Within r2SCAN, the Hf-Pd-Ru-Ga compound HfPdRuGa (F-43m) is found to have a mean atomic volume of 16 Å³/atom.